We ran HSE12s on NbNiSn [F-43m] and found that its density of states within about 0.2 eV of the Fermi energy is 0.721 states/eV per atom, its average vF is 3.611 10⁵ m/s, its VRH shear modulus G is 74.20 GPa, its aggregate Young's modulus Y (VRH) is 193.2 GPa, its elastic stiffness c11 is 263.4 GPa and its elastic stiffness c12 is 112.1 GPa.
We ran MS1 on Al2CuIr [Fm-3m, No. 225] and found that its density of states within about 0.2 eV of the Fermi energy is 0.352 states/eV per atom and its average vF is 8.336 10⁵ m/s.
When PbSiC [P-3m1, No. 164] is calculated with r2SCAN, the density of states within about 0.2 eV of the Fermi energy is 0.340 states/eV per atom.
When Ga2Rh3Ba [P6/mmm, No. 191] is calculated with PBEsol, the density of states within about 0.2 eV of the Fermi energy is 0.440 states/eV per atom, the VRH shear modulus G is 62.52 GPa, the aggregate Young's modulus Y (VRH) is 161.7 GPa, the elastic stiffness c11 is 197.9 GPa, the elastic stiffness c12 is 62.63 GPa and the elastic stiffness c13 is 112.4 GPa.
When MoNbTiGe [P4mm, No. 99] is calculated with r2SCAN+rVV10, the density of states within about 0.2 eV of the Fermi energy is 0.684 states/eV per atom and the average vF is 3.540 10⁵ m/s.
We ran r2SCAN on AlTiSr2O6 [Fm-3m, No. 225] and found that its density of states within about 0.2 eV of the Fermi energy is 0.430 states/eV per atom, its VRH shear modulus G is 109.7 GPa, its aggregate Young's modulus Y (VRH) is 273.1 GPa, its elastic stiffness c11 is 312.7 GPa, its elastic stiffness c12 is 110.9 GPa and its elastic stiffness c44 is 116.1 GPa.
When Pb3SnS2Te2 [P3m1] (at 6 GPa) is calculated with vdW-DF3-opt2, the density of states within about 0.2 eV of the Fermi energy is 0.371 states/eV per atom.
We ran TM on FeCuBaYO5 [P4mm, No. 99] (remark: not the ground state) and found that its density of states within about 0.2 eV of the Fermi energy is 0.167 states/eV per atom, its spin polarization around the Fermi energy is -2.66 % and its largest atomic spin magnetic moment is 3.745 μB.
We ran HSEsol on La2ScAg3 [P4/mmm] and found that its density of states within about 0.2 eV of the Fermi energy is 0.701 states/eV per atom, its VRH shear modulus G is 21.94 GPa, its aggregate Young's modulus Y (VRH) is 58.93 GPa, its elastic stiffness c11 is 72.74 GPa, its elastic stiffness c12 is 49.07 GPa and its elastic stiffness c13 is 59.07 GPa.
We ran MS-B86bl on Al3Ca [Fm-3m, No. 225] (constrained to the CaMg3 lattice) (remark: doubtful) and found that its density of states within about 0.2 eV of the Fermi energy is 0.702 states/eV per atom and its average vF is 7.631 10⁵ m/s.
When Mo2Ti3Nb4 [P-3m1, No. 164] (constrained to the Nb4W3Mo2 lattice) is calculated with LDA, the density of states within about 0.2 eV of the Fermi energy is 1.470 states/eV per atom.
We ran r2SCAN+SOC on Ag3CdPt6 [Pm, No. 6] ((010) biaxial strain, ε = +2.25%) and found that its density of states within about 0.2 eV of the Fermi energy is 0.551 states/eV per atom.
We ran WC on Cu3Nb [I4/mmm, No. 139] and found that its density of states within about 0.2 eV of the Fermi energy is 0.382 states/eV per atom and its average vF is 4.011 10⁵ m/s.
When AlAg2Sr [R3m, No. 160] is calculated with PBEsol, the density of states within about 0.2 eV of the Fermi energy is 0.531 states/eV per atom, the average vF is 6.589 10⁵ m/s, the VRH shear modulus G is 14.38 GPa, the aggregate Young's modulus Y (VRH) is 39.01 GPa, the elastic stiffness c11 is 98.33 GPa and the elastic stiffness c12 is 39.52 GPa.
When MnRh2Ga [Fm-3m] (+1.5% uniaxial strain along [001], other dimensions held) is calculated with PBEsol, the density of states within about 0.2 eV of the Fermi energy is 0.641 states/eV per atom, the average vF is 2.174 10⁵ m/s, the spin polarization around the Fermi energy is 85.81 %, the largest atomic spin magnetic moment is 3.437 μB, the E_strained − E_unstrained is 2.853 meV atom⁻¹ and the uniaxial stress (+ tensile, − compressive) is 4.334 GPa.
When Pd2HfMg [Fm-3m, No. 225] is calculated with LDA, the density of states within about 0.2 eV of the Fermi energy is 0.568 states/eV per atom and the average vF is 6.000 10⁵ m/s.